Simulation summary

Task: estimate the MACE-MPA-0 (machine-learned potential) result for an Au_Ag center (next to 8 Ag, 2 In and 2 Sb) in Ag6InSb (P4/mmm, tetragonal) (1-in-24 replacement).
Answer: substitutional energy -0.2 eV

Task: estimate the AM05 result for a Cd_Na center in NaGaCl4 (P2_12_12_1, orthorhombic) (1-in-4 replacement) (remark: doubtful: it includes the strain energy of another functional's geometry).
Answer: substitutional energy 3.4 eV

Q: What does DFT (LDA) give for a S_Te center (next to 1 Be) in BeCd4Te5 (Cm, monoclinic) (1-in-15 replacement) (remark: doubtful: it includes the strain energy of another functional's geometry)?
A: The substitutional energy is -0.7 eV.

Task: estimate the DFT-r2SCAN result for a S_P center (site 2 of 3) in GaAlNP (Cm, monoclinic) (1-in-9 replacement).
Answer: substitutional energy -0.3 eV

Task: estimate the PET-OMat-S (machine-learned potential) result for a Lu_Ba center in Ruddlesden-Popper Ba2ZrO4 (I4/mmm, tetragonal) (1-in-10 replacement).
Answer: substitutional energy -0.3 eV

Task: estimate the r2SCAN+rVV10 result for a Hg_Ga center (site 2 of 2) in InGa2Al3Sb6 (Cm, monoclinic) (1-in-6 replacement) (remark: doubtful).
Answer: substitutional energy 1.0 eV

Q: What does r2SCAN+D3(BJ)-ATM give for a Hf_Ti center in Ti4TaN4 (I4/m, tetragonal) (1-in-16 replacement)?
A: The substitutional energy is 0.4 eV.

Task: estimate the DFT-PBEsol result for a Br_Cl center (site 2 of 2) in Fr2AsCl5 (I4mm, tetragonal) (1-in-20 replacement).
Answer: substitutional energy 0.3 eV

Q: What does DFT-r2SCAN give for a Sc_Cd center in alpha-CdP2 (1-in-16 replacement)?
A: The substitutional energy is -0.7 eV.

Task: estimate the PET-OMAD-S (machine-learned potential) result for In substituting for Ge (site 2 of 8) in Co3Ni5Ge8 (Pm) (1 in 16).
Answer: substitutional energy 1.1 eV

Q: What does DFT-HSE06 give for a Sb_P center in wurtzite BP (1-in-36 replacement)?
A: The substitutional energy is 2.6 eV.

Q: What does SG4 give for a Zn_Pt center in SrPtGa3 (I4mm, tetragonal) (1-in-5 replacement) (remark: doubtful: it includes the strain energy of another functional's geometry)?
A: The substitutional energy is 1.2 eV.

Q: What does PET-OMat-S (machine-learned potential) give for vanadium on the W site (next to 4 Ag, 4 Al and 4 Cu) in W2Ag2CuAl3 (P4mm, tetragonal) (1-in-8 replacement)?
A: The substitutional energy is -0.9 eV.

Task: estimate the DFT-PBEsol result for a Ge_As center (4-fold site) in CdAs4 (P2_1/c, monoclinic) (1-in-24 replacement).
Answer: substitutional energy 0.3 eV

Task: estimate the r2SCAN+rVV10 result for a Zn_Cu center (site 1 of 3) in Ag5Cu3 (P4mm, tetragonal) (1-in-12 replacement) (remark: doubtful: it includes the strain energy of another functional's geometry).
Answer: substitutional energy -0.4 eV

Task: estimate the DFT-r2SCAN result for Br substituting for S in Cd4HgSTe4 (R3m) (1 in 4).
Answer: substitutional energy 0.3 eV